HSE06 at r2SCAN's lattice predicts that a sulfur atom occupying an oxygen lattice site paired with a boron atom occupying a silicon lattice site in quartz (SiO₂) in P3₂21 (charge +2, C1 symmetry, local vibrational mode: the highest of 2) (remark: its lab check passed, but had no case like this) has a harmonic frequency of 1500 cm⁻¹.
rev-vdW-DF2 gives the band of the bend of SiH bonded to three Si (mixed with the bend of SiH bonded to Ge and two Si; one mode per cell) at the reacting site before the step SiH2Cl2(g) → SiHCl2* + H* (at two bonded surface atoms (bare Ge and bare Ge)) on otherwise hydrogen-covered silicon (110) face (cell area 1.3 nm²) a harmonic vibrational frequency of 617 cm⁻¹.
PBEsol at r2SCAN's lattice predicts that an interstitial hydrogen atom paired with a silicon atom occupying a zirconium lattice site in monoclinic ZrO₂ in P2₁/c (charge +1, C1 symmetry, local vibrational mode: the 2nd highest of 6, a bend or wag of H across its bond to O) has a harmonic frequency of 1070 cm⁻¹.
RPBE at r2SCAN's lattice predicts that Ti on Hf's site next to interstitial H in HfZrO4 in Pc (polar orthorhombic phase, Hf and Zr in alternate (001) planes, charge +1, C1 symmetry, local vibrational mode: the 2nd highest of 2, a bend or wag of H across its bond to O) has a harmonic frequency of 898 cm⁻¹.
PBEsol at r2SCAN's lattice predicts that a nitrogen atom occupying an oxygen lattice site paired with a carbon atom occupying an oxygen lattice site in bixbyite In₂O₃ (charge +3, C1 symmetry, local vibrational mode: the 3rd highest of 7) (remark: its lab check passed, but had no case like this) has a harmonic frequency of 989 cm⁻¹.
rev-vdW-DF2 predicts that the band of the bend of GeH bonded to three Ge (2 modes per cell) at the reacting site after the step SiH3* → SiH* + H2(g) (at two bonded surface atoms (Ge-SiH3 and Ge-H)) on otherwise hydrogen-covered germanium (110) face (cell area 1.4 nm²) (remark: the product may have lower forms) has an intensity-weighted average harmonic wavenumber of 542 cm⁻¹.
DFT (PBEsol) predicts that the band of the symmetric Hf-O stretch of OH bonded to two Hf (mixed with the symmetric Hf-O stretch of O bonded to two Hf; skeletal bend at Hf bonded to two Cl and three O; one mode per cell) at the reacting site before the step (O)2HfCl2* + H2O → (O)2HfCl(OH)* + HCl (earlier: HfCl4 binds at O-H and loses Cl as HCl, then the grafted group loses Cl as HCl to another O-H) on hydroxylated monoclinic HfO2(-111), with 2.3 terminal OH and 2.3 bridging OH per nm² (1.3 nm² cell) (remark: such values missed their lab check in r2SCAN+rVV10; less sure, as it couples to atoms that were held) has a harmonic vibrational frequency of 470 cm⁻¹.
ωB97X-D3(BJ) gives gaseous PdO(OH)⁻ (triplet, anion of: hydroxooxopalladium) a harm. freq. (mode 1/6, ascending) of 140 cm⁻¹, a harm. freq. (mode 2/6, ascending) of 152 cm⁻¹, a harm. freq. (mode 3/6, ascending) of 508 cm⁻¹, a harm. freq. (mode 4/6, ascending) of 613 cm⁻¹, a harm. freq. (mode 5/6, ascending) of 754 cm⁻¹ and a harm. freq. (mode 6/6, ascending) of 3883 cm⁻¹.
PBEsol at r2SCAN's lattice predicts that C on Al's site next to interstitial O in α-Al2O3 in R-3c (charge +1, C1 symmetry, local vibrational mode: the 2nd highest of 4, shared by the defect's C and O) (remark: its lab check passed, but had no case like this) has a harmonic frequency of 1053 cm⁻¹.
DFT (PBEsol) predicts that the band of the symmetric C-H stretch of CH3 bonded to Si (3 modes per cell) at the reacting site after the step Si-H* + SiMe3(NMe2) → Si-SiMe3* + HNMe2 on Si0.5Ge0.5(100)-(2×1), with one H on each dimer atom (1.2 nm² cell) (remark: one random arrangement of the alloy; the product may have lower forms) has an intensity-weighted average harmonic wavenumber of 2942 cm⁻¹.
ωB97X-D3(BJ) predicts that gaseous Pd(OH)⁻ (singlet, anion of: hydroxopalladium) has a harm. freq. (mode 1/3, ascending) of 422 cm⁻¹, a harm. freq. (mode 2/3, ascending) of 704 cm⁻¹ and a harm. freq. (mode 3/3, ascending) of 3836 cm⁻¹.
r2SCAN meta-GGA predicts that an interstitial hydrogen atom paired with a boron atom occupying a silicon lattice site in zircon-type HfSiO₄ (charge 0, C1 symmetry, local vibrational mode: the 3rd highest of 4) (remark: its lab check passed, but had no case like this; may lie within the host's longitudinal optical band) has a harmonic frequency of 1131 cm⁻¹ and a harmonic vibrational frequency with the defect's ¹¹B replaced by ¹⁰B of 1159 cm⁻¹.
ωB97X-D3(BJ) predicts that gaseous BClI2⁺ (doublet, rearranged, cation of: chlorodiiodoborane) has a harm. freq. (mode 1/6, ascending) of 128 cm⁻¹, a harm. freq. (mode 2/6, ascending) of 151 cm⁻¹, a harm. freq. (mode 3/6, ascending) of 317 cm⁻¹, a harm. freq. (mode 4/6, ascending) of 319 cm⁻¹, a harm. freq. (mode 5/6, ascending) of 596 cm⁻¹ and a harm. freq. (mode 6/6, ascending) of 1087 cm⁻¹.
PBEsol at r2SCAN's lattice gives interstitial oxygen paired with a magnesium atom occupying a zinc lattice site in ZnGaInO₄ in P2/m (Ga and Zn ordered in rows, charge +2, C1 symmetry, local vibrational mode: the only one) (remark: its lab check passed, but had no case like this) a harmonic frequency of 842 cm⁻¹.
ωB97X-D3(BJ) predicts that gaseous TaHF2⁺ (doublet, cation of: difluorohydridotantalum) has a harm. freq. (mode 1/6, ascending) of 158 cm⁻¹, a harm. freq. (mode 2/6, ascending) of 328 cm⁻¹, a harm. freq. (mode 3/6, ascending) of 610 cm⁻¹, a harm. freq. (mode 4/6, ascending) of 792 cm⁻¹, a harm. freq. (mode 5/6, ascending) of 798 cm⁻¹ and a harm. freq. (mode 6/6, ascending) of 2038 cm⁻¹.
RPBE predicts that an oxygen atom occupying a selenium lattice site in 2H-WSe₂ (2H polytype, at the measured lattice, charge 0, C3v symmetry, local vibrational mode: the highest of 3) has a harmonic frequency of 504 cm⁻¹.
r2SCAN meta-GGA gives an oxygen atom occupying an arsenic lattice site in CuAu-I ordered GaInAs₂ (In and Ga in alternate (001) planes (the real alloy is mostly random), charge +1, Cs symmetry, local vibrational mode: the highest of 2, mainly a stretch of Ga-O) a harmonic frequency of 452 cm⁻¹, an ω_harm (64-site cell, 1 k-point) of 455 cm⁻¹ and a harmonic wavenumber after ¹⁶O → ¹⁸O isotopic substitution of the defect's oxygen of 429 cm⁻¹.
PBEsol at r2SCAN's lattice gives an interstitial hydrogen atom in rutile (TiO₂) (charge +1, Cs symmetry, local vibrational mode: the 2nd highest of 2, a bend or wag of H across its bond to O) (remark: the perfect host has unstable modes in r2SCAN) a harmonic frequency of 1007 cm⁻¹.
r2SCAN meta-GGA gives interstitial C next to interstitial C in 4H-SiC in P63mc (4H polytype, charge 0, Cs symmetry, local vibrational mode: the 3rd highest of 7, mainly a stretch of C-C) a harmonic frequency of 1327 cm⁻¹, an ω_harm (both defect ¹²C → ¹³C) of 1297 cm⁻¹ and an ω_harm (¹²C → ¹³C at one C 1.44 Å from defect C) of 1310 cm⁻¹.
ωB97X-D3(BJ) gives gaseous ClO2⁻ (singlet, anion of: chlorine dioxide) a harm. freq. (mode 1/3, ascending) of 400 cm⁻¹, a harm. freq. (mode 2/3, ascending) of 858 cm⁻¹ and a harm. freq. (mode 3/3, ascending) of 924 cm⁻¹.
rev-vdW-DF2 predicts that the band of the antisymmetric N-H stretch of hydrogen-bonded NH2 bonded to Si (one mode per cell) at the reacting site before the step N-MoF5* + NH3 → N-MoF4(NH2)* + HF (earlier: MoF6 binds at N-H and loses F as HF; one surface proton had also moved) on β-Si3N4(0001) with 6.0 NH2 and 6.0 NH per nm² (1.5 nm² cell) (remark: such values missed their lab check in r2SCAN+rVV10) has a harmonic vibrational frequency of 3468 cm⁻¹.
r2SCAN+rVV10 predicts that the band of the As-S stretch of S bonded to As and two Ga (mixed with the symmetric Ga-S stretch of S bonded to As and two Ga; one mode per cell) on GaAs(100)-(2×2), ending in As-S pairs (1.3 nm² cell) has a harmonic vibrational frequency of 301 cm⁻¹.
DFT (PBEsol) gives the band of the O-H stretch of OH bonded to three Zn (6 modes per cell) on hydroxylated wurtzite ZnO(0001) surface at a bridging OH coverage of 5.6 nm⁻² (cell area 1.1 nm²) (remark: such values missed their lab check in r2SCAN+rVV10; the slab has an unscreened polarization field) an intensity-weighted average harmonic wavenumber of 3701 cm⁻¹.
ωB97X-D3(BJ) gives gaseous HfOBr⁺ (singlet, cation of: bromooxohafnium) a harm. freq. (mode 1/3, ascending) of 177 cm⁻¹, a harm. freq. (mode 2/3, ascending) of 309 cm⁻¹ and a harm. freq. (mode 3/3, ascending) of 1037 cm⁻¹.